Simulation summary

HSE06 hybrid DFT predicts that MgCd3S4 (Pmn21) has an average volume per atom of 24.7 A^3/atom.
G0W0 with the Bethe-Salpeter equation (from r2SCAN) gives Hf₃TiO₈ (#121) (remark: estimated for the indirect exciton, with the direct one at 4.93 eV) a calculated optical energy gap from BSE on top of G0W0 of 4.78 eV.
r2SCAN meta-GGA predicts that a (112̄0)-oriented Cd₃IrO₆ surface (#148) (remark: may be polar) has a γ_surf of 0.94 J m⁻².
r2SCAN+U gives Cs₂MnO₄ (cesium manganate(VI)) (#62) an E_form of -1.71 eV/atom.